Computed values

Calculations on interstitial Ar in GaAl3P4 [P-43m] (an ordered alloy, with the pure elements as reservoirs) with hybrid DFT (HSE06) (remark: a lower state may be missing; not checked against measurements) yield a formation energy with the Fermi level at midgap of 5.58 eV, an equilibrium charge state for a mid-gap Fermi level of 0.00 e, an E_form at the VBM (q = +2) of 4.08 eV and an E_form at the VBM (q = 0) of 5.58 eV.

With rev-vdW-DF2 with HSE06 band edges, we obtain for Ir_Al in ordered In₀.₅Al₀.₅P [P4̄m2] (atoms exchanged with reservoirs of the pure elements) (remark: a lower state may be missing; not checked against measurements) a formation energy with the Fermi level at midgap of 2.37 eV and an equilibrium charge state for a mid-gap Fermi level of 0.00 e.

Calculations on Si on N's site in Al7BN8 [Cm] (an ordered alloy, on the 2a site with 1 B + 3 Al neighbours at a mean 1.83 Å, with the pure elements as reservoirs) with r2SCAN with HSE06 band edges (remark: an unsure finite-size correction; not checked against measurements) yield a formation energy with the Fermi level at midgap of 8.29 eV and an equilibrium charge state for a mid-gap Fermi level of 3 e.

Calculations on K_Pb in orthorhombic PbZrO₃ (on the 4h site with 8 O neighbours at a mean 2.73 Å, elemental reservoirs) with hybrid DFT (HSE06) (remark: not checked against measurements) yield a formation energy with the Fermi level at midgap of -1.62 eV, an equilibrium charge state for a mid-gap Fermi level of -1 e, an E_form at the VBM (q = +3) of -1.59 eV and an E_form at the VBM (q = -1) of 0.35 eV.

With hybrid DFT (HSE06), we obtain for Ge on Mg's site in MgZn7Se8 [F-43m] (an ordered alloy, with the pure elements as reservoirs) (remark: not checked against measurements) a formation energy with the Fermi level at midgap of 3.34 eV, an equilibrium charge state for a mid-gap Fermi level of 1 e, an E_form at the VBM (q = +2) of 0.84 eV, an E_form at the VBM (q = +1) of 2.09 eV and an E_form at the VBM (q = 0) of 3.60 eV.

Calculations on Pdᵢ in cubic Sc₂O₃ (atoms exchanged with reservoirs of the pure elements) with r2SCAN with HSE06 band edges (remark: a lower state may be missing; not checked against measurements) yield a formation energy with the Fermi level at midgap of 4.63 eV and an equilibrium charge state for a mid-gap Fermi level of 1 e.

With rev-vdW-DF2 with HSE06 band edges, we obtain for C_O in tetragonal BaTiO₃ [P4mm] (2c site, 2 titanium neighbours, average distance 1.99 Å, chemical potentials fixed at the pure-element values) (remark: the perfect host is probably unstable at 0 K; an unsure finite-size correction; not checked against measurements) a formation energy with the Fermi level at midgap of 3.74 eV and an equilibrium charge state for a mid-gap Fermi level of 6 e.

Calculations on Be_Zn in ordered Mg₀.₂₅Zn₀.₇₅Se [P4̄3m] (ordered structure, atoms exchanged with the bulk elements) with r2SCAN with HSE06 band edges (remark: not checked against measurements) yield a formation energy with the Fermi level at midgap of 0.05 eV and an equilibrium charge state for a mid-gap Fermi level of 0.00 e.

Calculations on Pt_Hf in 1T-HfS₂ (atoms exchanged with reservoirs of the pure elements) with hybrid DFT (HSE06) (remark: a hybrid suits this metal reservoir poorly; not checked against measurements) yield a formation energy with the Fermi level at midgap of 4.61 eV, an equilibrium charge state for a mid-gap Fermi level of 0.00 e, an E_form at the VBM (q = 0) of 4.61 eV and an E_form at the VBM (q = -1) of 6.36 eV.

With r2SCAN+rVV10 with HSE06 band edges, we obtain for Ru_Bi in BiSbTe₃ [P2/m] (ordered structure, atoms exchanged with the bulk elements) (remark: an unsure finite-size correction; not checked against measurements) a formation energy with the Fermi level at midgap of 0.98 eV and an equilibrium charge state for a mid-gap Fermi level of -1 e.

Calculations on Mg on Sb's site in stibnite Sb2S3 [Pnma] (on the 4c site with 6 S neighbours at a mean 2.84 Å, with the pure elements as reservoirs) with r2SCAN+rVV10 with HSE06 band edges (remark: not checked against measurements) yield a formation energy with the Fermi level at midgap of -2.10 eV and an equilibrium charge state for a mid-gap Fermi level of -1 e.

Calculations on Arᵢ in cubic CdS [F4̄3m] (atoms exchanged with reservoirs of the pure elements) with r2SCAN with HSE06 band edges (remark: a lower state may be missing; not checked against measurements) yield a formation energy with the Fermi level at midgap of 2.87 eV and an equilibrium charge state for a mid-gap Fermi level of 0.00 e.

With r2SCAN with HSE06 band edges, we obtain for Ru on Al's site in Ga7AlAs8 [F-43m] (an ordered alloy, with the pure elements as reservoirs) (remark: not checked against measurements) a formation energy with the Fermi level at midgap of 2.61 eV and an equilibrium charge state for a mid-gap Fermi level of 0.00 e.

With rev-vdW-DF2 with HSE06 band edges, we obtain for Niᵢ in cubic Dy₂O₃ (atoms exchanged with reservoirs of the pure elements) (remark: a lower state may be missing; the guest's 4f shell is frozen; not checked against measurements) a formation energy with the Fermi level at midgap of 2.54 eV and an equilibrium charge state for a mid-gap Fermi level of 1 e.

With rev-vdW-DF2 with HSE06 band edges, we obtain for Pt_Ga in ordered Ga₀.₁₂₅Al₀.₈₇₅N [Cm] (ordered structure, atoms exchanged with the bulk elements) (remark: not checked against measurements) a formation energy with the Fermi level at midgap of 5.82 eV and an equilibrium charge state for a mid-gap Fermi level of 0.00 e.

Calculations on Ti_Zn in ordered ZnSe₀.₂₅S₀.₇₅ [P4̄3m] (ordered structure, atoms exchanged with the bulk elements) with hybrid DFT (HSE06) (remark: a hybrid suits this metal reservoir poorly; not checked against measurements) yield a formation energy with the Fermi level at midgap of -0.46 eV, an equilibrium charge state for a mid-gap Fermi level of 1 e, an E_form at the VBM (q = +2) of -2.51 eV, an E_form at the VBM (q = +1) of -1.98 eV and an E_form at the VBM (q = 0) of -0.25 eV.

With rev-vdW-DF2 with HSE06 band edges, we obtain for Li on Ge's site in Ge4SeS3 [P-1] (an ordered alloy, on the 2i site with 3 S neighbours at a mean 2.44 Å, with the pure elements as reservoirs) (remark: not checked against measurements) a formation energy with the Fermi level at midgap of -1.58 eV and an equilibrium charge state for a mid-gap Fermi level of -1 e.

Calculations on Cd_Ga in luzonite-type Ga₀.₇₅Al₀.₂₅As (ordered structure, atoms exchanged with the bulk elements) with hybrid DFT (HSE06) (remark: not checked against measurements) yield a formation energy with the Fermi level at midgap of 0.93 eV, an equilibrium charge state for a mid-gap Fermi level of -1 e and an E_form at the VBM (q = -1) of 1.76 eV.

With rev-vdW-DF2 with HSE06 band edges, we obtain for Zn_Al in MgAl₂O₄ spinel [Fd3̄m] (atoms exchanged with reservoirs of the pure elements) (remark: not checked against measurements) a formation energy with the Fermi level at midgap of 4.78 eV and an equilibrium charge state for a mid-gap Fermi level of -1 e.

Calculations on Cu_Mo in 2H-MoSe₂ (atoms exchanged with reservoirs of the pure elements) with hybrid DFT (HSE06) (remark: a hybrid suits this metal reservoir poorly; not checked against measurements) yield a formation energy with the Fermi level at midgap of 5.02 eV, an equilibrium charge state for a mid-gap Fermi level of -1 e, an E_form at the VBM (q = 0) of 5.25 eV, an E_form at the VBM (q = -1) of 5.73 eV and an E_form at the VBM (q = -2) of 6.78 eV.

With r2SCAN+rVV10 with HSE06 band edges, we obtain for Taᵢ in alpha-Bi₂Se₃ (atoms exchanged with reservoirs of the pure elements) (remark: a lower state may be missing; an unsure finite-size correction; not checked against measurements) a formation energy with the Fermi level at midgap of -0.03 eV and an equilibrium charge state for a mid-gap Fermi level of 5 e.

Calculations on Se_O in tetragonal perovskite PbTiO₃ (1b site, 1 Ti neighbours, mean distance 1.76 Å, μi = μi(elemental phase)) with rev-vdW-DF2 with HSE06 band edges (remark: not checked against measurements) yield a formation energy with the Fermi level at midgap of 4.02 eV and an equilibrium charge state for a mid-gap Fermi level of 0.00 e.